DFT results

Calculations on a W substitutional on Ga in zinc-blende GaP (300 K, defect conc. 1E20/cm3, q = +1, 2 unpaired e⁻, relaxation-time approx., excl. free-carrier scattering) with PBEsol (partly with r²SCAN force constants) + T-matrix and Boltzmann transport (remark: the same calculation in r2SCAN missed its lab check on dopants that give free carriers; the defect's scattering is probably a little low; leaves out scattering by the defect's spin or reorientation; from a small supercell, whose images affect the defect strongly) yield a phonon frequency at 50% thermal conductivity accumulation of 1.3 THz and a MFP at the 50% point of the phonon thermal conductivity accumulation function of 500 nm.
Calculations on gaseous CH3CH(CH3)CH3 (10 Pa in 100 Pa N2) with unimolecular rate theory on ωB97M(2)//PBE0-D3(BJ) (remark: the same calculation in ωB97M-V missed its lab check on main-group rates; faster routes may be missing) yield a common logarithm of the upper bound to the total one-step unimolecular thermal decomposition rate in s⁻¹ at 100 °C of -32.5, a common logarithm of the upper bound to the total one-step unimolecular thermal decomposition rate in s⁻¹ at 200 °C of -21.4, a common logarithm of the upper bound to the total one-step unimolecular thermal decomposition rate in s⁻¹ at 300 °C of -14.2, a common logarithm of the upper bound to the total one-step unimolecular thermal decomposition rate in s⁻¹ at 400 °C of -9.2 and a lower bound on the temperature at which the total one-step unimolecular decomposition rate reaches 0.01 s⁻¹ of 625 °C.
Calculations on a Re substitutional on Sn in alpha-SnO with DD-RSH-CAM (remark: an unsure finite-size correction; this method missed its lab check on levels) yield a zero-phonon line energy E_ZPL for capture of an electron by the defect with charge +1 of 0.30 eV, an E_rel (e⁻ capture at q = +1) of 0.30 eV, a mean phonon energy E_ph for capture of an electron by the +1 charge state of 46 meV, a lower bound on the Huang–Rhys factor S for electron capture in charge state +1 of 6.6 and a classical barrier for electron capture by multiphonon emission at a center of charge +1 of 0.00 eV.
Calculations on a trivalent silicon defect bonded to three oxygen atoms near the SiO2/Si(110) interface in model 2 (3.5 Å into the amorphous SiO2 from interface 1, total charge 0, reaction: Si• + H2 → Si-H + H) with r2SCAN (remark: one path at one site in one model; the same calculation in HSE06 missed its lab check) yield a forward activation energy of 0.63 eV, a back-reaction barrier, E_b,rev of 0.19 eV and a ΔE = E_final − E_initial of 0.44 eV.
Calculations on deposition of rhodium on Rh(111) by thermal ALD cycles of Rh(CF3COCHCOCF3)(CO)2/H2O2 (doses: 10 Pa for 2 s then 100 Pa for 10 s, with 5 s purges, hfac: hexafluoroacetylacetonate) with a mean-field microkinetic model on rev-vdW-DF2 (worse than guessing on published processes) (remark: this model missed its lab check; depends on steps whose barriers are unknown; the model has no sink for the precursor's carbon, so any that stays limits growth; self-limited growth, with solid C favoured; not yet steady; may be a numerical spike) yield a net Rh loading per cycle at T = 200 °C of 0.26 atoms/nm².
With rev-vdW-DF2//r²SCAN+rVV10, we obtain for the reaction [CH3O3S]* + HfCp(NMe2)3 → NMe2* + [CH3O3S]Hf(C5H5)(NMe2)2 (HfCp(NMe2)3 = (cyclopentadienyl)tris(dimethylamido)hafnium) at a full inhibitor layer of methanesulfonic acid (bound by MeSO3H + NH2* → CH3SO3* + NH3; 3.4 per nm²), less one molecule per cell, on a-Si3N4 with an areal density of 4.3 per nm² for NH2 and 4.3 per nm² for NH (1.16 nm² supercell) (remark: not checked against measurements; its edge-sharing tetrahedra may be unusually reactive; one patch of a glass that a learned potential made; the slab has a lower form) a reaction energy to the adsorbed products, relative to the separated reactants of -0.89 eV and a reaction energy to the fully separated products, referenced to the separated reactants of -0.39 eV.
With PBEsol on r²SCAN+rVV10 geometries, we obtain for a free-standing (111) slab of polar orthorhombic (Pca21) Hf0.5Zr0.5O2 with 2 cation layers ((1×2) slab polarized along c, alternating planes of hafnium and zirconium, 1 O²⁻ per 91 Å² cell taken from the negative face and placed on the positive face) (remark: not checked against measurements) an energy of the parent bulk crystal relative to the bulk monoclinic (P21/c) phase of 55.2 meV per cation.
With r²SCAN+rVV10, we obtain for one Sc atom on a defect-free, freestanding hexagonal SiO2 bilayer (at the saddle point for penetration through the sheet) a normal distance to the central plane of the 2D layer of 0.53 Å, a QTAIM charge of Sc of 0.60 e, an atomic moment of scandium by Hirshfeld analysis of 1.88 Bohr magnetons, a net spin moment of 3 Bohr magnetons, a closest Sc–O distance of 2.61 Å and a closest Sc–Si distance of 2.87 Å.
With PW6B95-D3(BJ)//ωB97X-D3(BJ), we obtain for the homogeneous gas-phase protolytic reaction between ScBr3 and N2H4 producing Sc(NH2NH)Br2 and HBr (remark: the same calculation in ωB97M-V missed its lab check on transition metals' reaction enthalpies) a reaction enthalpy ΔH_r (298 K) of 20.5 kJ mol⁻¹.
With RPBE on rescaled rev-vdW-DF2 geometries, we obtain for a substitutional Mn impurity at a lattice site 4.2 Å beneath the (0001) surface of Ru (remark: the same calculation in rev-vdW-DF2 missed its lab check on pure metals) a Mn-for-Ru replacement energy relative to a single Mn atom in vacuum and solid Ru of -3.19 eV.
Calculations on an O vacancy (charge +1; the missing O was bonded to 1 In, 1 Ga and 1 Zn; nearest metals Zn at 1.9 Å, Ga at 2.0 Å, In at 2.6 Å, Ga at 2.6 Å and In at 2.9 Å) in amorphous-phase InGaZnO4 with r2SCAN (remark: not checked against measurements; a learned potential made the glass; it may ionize in a larger cell; this form is never the stable one in HSE06) yield a standard deviation of the complete electron paramagnetic resonance line shape from hyperfine coupling to indium, gallium and hydrogen nuclei of 84.2 mT, an rms width of the whole ESR spectrum from In, Ga and H hyperfine coupling with the dominant nucleus omitted of 25.0 mT and a participation ratio P of the spin distribution (~170-atom cell, whole cell = 1) of 0.041.
Calculations on a B atom (bonded to 3 F, and to 3 Mo of the surface) of intact adsorbed BF3 on pristine molybdenum (110) substrate (adsorbate coverage of 0.89 per nm²) with RPBE ΔSCF on r²SCAN+rVV10 geometries (remark: its lab check passed, but had no case like this) yield a B 1s binding energy (referenced to the Fermi level, calibrated to one measured line) of 192.90 eV.
Calculations on the reaction O-H* + Ru(chd)(CO)3 → O-Ru(CO)3(chd·H)* (Ru(chd)(CO)3 = tricarbonyl(1,3-cyclohexadiene)ruthenium) at a full inhibitor layer of bis(dimethylamino)dimethylsilane (bound by SiMe2(NMe2)2 + H* → SiC4H12N* + C2H7N; 0.7 per nm²) on SiOCH, modeled as methylated amorphous SiO2 with 2.8 Si-CH3 and 1.4 OH per nm² (1.45 nm² surface unit cell, gas-phase pressure of 10 Pa) with transition-state theory on ωB97M-V//r²SCAN+rVV10 (remark: not checked against measurements; from a constrained structure, not a true saddle; one patch of a glass that a learned potential made; the final products' energy is unknown; the slab may have a lower form; with estimated vibrations) yield a log₁₀ of the net reaction rate per surface site (s⁻¹) at 150 °C, side reactions ignored of -35.1, a log₁₀ of the net reaction rate per surface site (s⁻¹) at 250 °C, side reactions ignored of -28.9 and a log₁₀ of the net reaction rate per surface site (s⁻¹) at 350 °C, side reactions ignored of -24.6.
Calculations on the Cu(110) surface carrying 5.6 adsorbed sulfur atoms per nm², with no termination before adsorption (0.72 nm² surface cell) with rev-vdW-DF2//r²SCAN+rVV10 (remark: r2SCAN+rVV10 missed its lab check on level shifts) yield a work function (WF) of 5.25 eV and a work function change relative to the unmodified surface of 0.52 eV.
With r²SCAN+rVV10, we obtain for the reaction O-H* + Si3H8 → O-SiH2(SiH3)* + SiH4 on amorphous Si2N2O (1.7 NH2/nm², 3.4 OH/nm², 3.4 NH/nm²) (1.18 nm² supercell) (remark: this method missed its lab check on barriers; its edge-sharing tetrahedra may be unusually reactive; one patch of a glass that a learned potential made; the slab has a lower form) an E_a from the adsorbed state of 1.61 eV and a TS energy relative to separated reactants of 1.03 eV.
With r²SCAN ΔSCF on r²SCAN+rVV10 geometries, we obtain for a Sb atom (bonded to 3 Br) of gaseous antimony tribromide (SbBr3) (isolated molecule) (remark: its lab check passed, but lacked some of these elements) a Sb 3d5/2 binding energy shift relative to Sb bonded to 3 H in gas-phase SbH3 of 1.71 eV, an initial-state contribution to the Sb 3d5/2 core-level shift relative to Sb bonded to 3 H in gas-phase SbH3 of 2.39 eV and a final-state component ΔE_final of the Sb 3d5/2 shift from Sb bonded to 3 H in SbH3 gas of -0.68 eV.